First-principles data

compound & symmetry & functional & result \\
\hline
cotunnite-type SnCl$_{2}$ & - & r2SCAN+rVV10 & n-type DOS effective mass 2.2 m0; effective density of states in the conduction band at 300 K 8.3e+19 cm^-3; CB1–CB2 separation 0.00 eV; effective mass of a hole (m*$_{h}$) 1.6 m0; hole DOS effective mass 2.5 m0; hole effective density of states (Nv) at 300 K 1e+20 cm^-3 \\
C$_{17}$H$_{13}$N & C2/c & r2SCAN+rVV10 & n-type DOS effective mass 2.9 m0; effective density of states in the conduction band at 300 K 1.2e+20 cm^-3; CB1–CB2 separation 0.04 eV; effective mass of a hole (m*$_{h}$) 24 m0; hole DOS effective mass 19 m0; hole effective density of states (Nv) at 300 K 2.1e+21 cm^-3 \\
Ag$_{4}$SiP$_{8}$ & I4$_{1}$/a & r²SCAN & n-type DOS effective mass 0.55 m0; effective density of states in the conduction band at 300 K 1e+19 cm^-3; CB1–CB2 separation 0.37 eV; effective mass of a hole (m*$_{h}$) 0.79 m0; hole DOS effective mass 3.5 m0; hole effective density of states (Nv) at 300 K 1.6e+20 cm^-3 \\
C$_{12}$H$_{12}$Dy$_{2}$N$_{2}$O$_{16}$ & P$\bar{1}$ & r2SCAN+rVV10 & n-type DOS effective mass 13 m0; effective density of states in the conduction band at 300 K 1.2e+21 cm^-3; CB1–CB2 separation 0.21 eV; effective mass of a hole (m*$_{h}$) 7.3 m0; hole DOS effective mass 7.4 m0; hole effective density of states (Nv) at 300 K 5e+20 cm^-3 \\
K2Ca2SbP & P4mm & r2SCAN+rVV10 & n-type DOS effective mass 0.88 m0; effective density of states in the conduction band at 300 K 2.1e+19 cm^-3; CB1–CB2 separation 0.30 eV; effective mass of a hole (m*$_{h}$) 3.2 m0; hole DOS effective mass 14 m0; hole effective density of states (Nv) at 300 K 1.3e+21 cm^-3 \\
RbTlCaBr$_{4}$ & I4mm & r2SCAN+rVV10 & n-type DOS effective mass 3.8 m0; effective density of states in the conduction band at 300 K 1.9e+20 cm^-3; CB1–CB2 separation 0.54 eV; effective mass of a hole (m*$_{h}$) 3.7 m0; hole DOS effective mass 5.7 m0; hole effective density of states (Nv) at 300 K 3.4e+20 cm^-3 \\
K$_{2}$HoScS$_{4}$ & P2/m & r²SCAN & n-type DOS effective mass 1.3 m0; effective density of states in the conduction band at 300 K 3.6e+19 cm^-3; CB1–CB2 separation 0.05 eV; effective mass of a hole (m*$_{h}$) 0.82 m0; hole DOS effective mass 1.5 m0; hole effective density of states (Nv) at 300 K 4.5e+19 cm^-3 \\
AgFe$_{2}$Cl$_{6}$ & C2 & r2SCAN+U+rVV10 & n-type DOS effective mass 10 m0; effective density of states in the conduction band at 300 K 8e+20 cm^-3; energy separation to the next conduction band of the same spin 0.01 eV; separation between the spin-up and spin-down conduction band minima 1.78 eV; effective mass of a hole (m*$_{h}$) 5.3 m0; hole DOS effective mass 4.0 m0 \\
AcCuSbH & P3m1 & r²SCAN & n-type DOS effective mass 0.24 m0; effective density of states in the conduction band at 300 K 3e+18 cm^-3; CB1–CB2 separation 2.12 eV; effective mass of a hole (m*$_{h}$) 0.21 m0; hole DOS effective mass 0.40 m0; hole effective density of states (Nv) at 300 K 6.4e+18 cm^-3 \\
C$_{12}$H$_{12}$ClCuN$_{5}$O$_{6}$ & P$\bar{1}$ & r2SCAN+rVV10 & n-type DOS effective mass 22 m0; effective density of states in the conduction band at 300 K 2.7e+21 cm^-3; energy separation to the next conduction band of the same spin 0.83 eV; hole DOS effective mass 19 m0; hole effective density of states (Nv) at 300 K 2.1e+21 cm^-3; separation of the two highest valence bands in the VBM spin channel 0.01 eV \\
C$_{13}$H$_{17}$NO$_{3}$SSe$_{2}$ & P$\bar{1}$ & r2SCAN+rVV10 & n-type DOS effective mass 4.9 m0; effective density of states in the conduction band at 300 K 2.8e+20 cm^-3; CB1–CB2 separation 0.01 eV; hole DOS effective mass 15 m0; hole effective density of states (Nv) at 300 K 1.4e+21 cm^-3; energy spacing of the two uppermost valence bands 0.16 eV \\
C$_{12}$H$_{16}$N$_{2}$O$_{4}$Se & C2 & r2SCAN+rVV10 & n-type DOS effective mass 2.1 m0; effective density of states in the conduction band at 300 K 7.8e+19 cm^-3; CB1–CB2 separation 0.15 eV; effective mass of a hole (m*$_{h}$) 4.4 m0; hole DOS effective mass 4.8 m0; hole effective density of states (Nv) at 300 K 2.7e+20 cm^-3 \\
Eu(SH)Br & P63mc & r2SCAN+rVV10 & n-type DOS effective mass 0.97 m0; effective density of states in the conduction band at 300 K 2.4e+19 cm^-3; energy separation to the next conduction band of the same spin 0.47 eV; separation between the spin-up and spin-down conduction band minima 0.44 eV; effective mass of a hole (m*$_{h}$) 39 m0; hole DOS effective mass 27 m0 \\
CaPd3O6 & Cmmm & r²SCAN & n-type DOS effective mass 3.3 m0; effective density of states in the conduction band at 300 K 1.5e+20 cm^-3; CB1–CB2 separation 0.29 eV; effective mass of a hole (m*$_{h}$) 1.7 m0; hole DOS effective mass 5.1 m0; hole effective density of states (Nv) at 300 K 2.9e+20 cm^-3 \\
Cs$_{4}$Na$_{2}$BiAs & P$\bar{6}$m2 & r2SCAN+rVV10 & n-type DOS effective mass 0.17 m0; effective density of states in the conduction band at 300 K 1.7e+18 cm^-3; CB1–CB2 separation 1.43 eV; effective mass of a hole (m*$_{h}$) 3.7 m0; hole DOS effective mass 7.7 m0; hole effective density of states (Nv) at 300 K 5.4e+20 cm^-3 \\
K$_{2}$B$_{4}$O$_{7}$ & P$\bar{1}$ & r²SCAN & n-type DOS effective mass 0.63 m0; effective density of states in the conduction band at 300 K 1.3e+19 cm^-3; CB1–CB2 separation 0.85 eV; effective mass of a hole (m*$_{h}$) 13 m0; hole DOS effective mass 14 m0; hole effective density of states (Nv) at 300 K 1.4e+21 cm^-3 \\
LiTiO2 & Fddd & r2SCAN+U & n-type DOS effective mass 0.98 m0; effective density of states in the conduction band at 300 K 2.4e+19 cm^-3; energy separation to the next conduction band of the same spin 0.59 eV; effective mass of a hole (m*$_{h}$) 3.5 m0; hole DOS effective mass 10 m0; hole effective density of states (Nv) at 300 K 7.9e+20 cm^-3 \\
CsBr$_{2}$ & I4/mmm & r2SCAN+rVV10 & n-type DOS effective mass 2.5 m0; effective density of states in the conduction band at 300 K 1e+20 cm^-3; CB1–CB2 separation 2.39 eV; effective mass of a hole (m*$_{h}$) 1.0 m0; hole DOS effective mass 4.6 m0; hole effective density of states (Nv) at 300 K 2.5e+20 cm^-3 \\
C$_{10}$H$_{9}$Br$_{4}$N$_{3}$Pt & P2$_{1}$/m & r2SCAN+rVV10 & n-type DOS effective mass 2.5 m0; effective density of states in the conduction band at 300 K 9.8e+19 cm^-3; CB1–CB2 separation 0.00 eV; effective mass of a hole (m*$_{h}$) 2.2 m0; hole DOS effective mass 5.3 m0; hole effective density of states (Nv) at 300 K 3.1e+20 cm^-3 \\
GdCmZr$_{2}$O$_{7}$ & Imma & r²SCAN & n-type DOS effective mass 0.69 m0; effective density of states in the conduction band at 300 K 1.4e+19 cm^-3; energy separation to the next conduction band of the same spin 0.78 eV; effective mass of a hole (m*$_{h}$) 8.4 m0; hole DOS effective mass 13 m0; hole effective density of states (Nv) at 300 K 1.2e+21 cm^-3 \\
C$_{12}$H$_{14}$N$_{4}$O$_{4}$ & P$\bar{1}$ & r2SCAN+rVV10 & n-type DOS effective mass 6.7 m0; effective density of states in the conduction band at 300 K 4.4e+20 cm^-3; CB1–CB2 separation 0.00 eV; effective mass of a hole (m*$_{h}$) 9.2 m0; hole DOS effective mass 9.1 m0; hole effective density of states (Nv) at 300 K 6.9e+20 cm^-3 \\
PbCo$_{2}$V$_{2}$O$_{8}$ & I4$_{1}$cd & r2SCAN+U & n-type DOS effective mass 7.6 m0; effective density of states in the conduction band at 300 K 5.2e+20 cm^-3; energy separation to the next conduction band of the same spin 0.00 eV; effective mass of a hole (m*$_{h}$) 9.7 m0; hole DOS effective mass 7.8 m0; hole effective density of states (Nv) at 300 K 5.4e+20 cm^-3 \\
Mn$_{2}$O(PO$_{4}$) & Pnma & r2SCAN+U & n-type DOS effective mass 4.7 m0; effective density of states in the conduction band at 300 K 2.6e+20 cm^-3; energy separation to the next conduction band of the same spin 0.01 eV; effective mass of a hole (m*$_{h}$) 3.3 m0; hole DOS effective mass 3.2 m0; hole effective density of states (Nv) at 300 K 1.4e+20 cm^-3 \\
CaY$_{2}$Te$_{2}$Se$_{2}$ & P2/m & r2SCAN+rVV10 & n-type DOS effective mass 0.76 m0; effective density of states in the conduction band at 300 K 1.7e+19 cm^-3; CB1–CB2 separation 0.39 eV; effective mass of a hole (m*$_{h}$) 0.65 m0; hole DOS effective mass 1.3 m0; hole effective density of states (Nv) at 300 K 3.9e+19 cm^-3 \\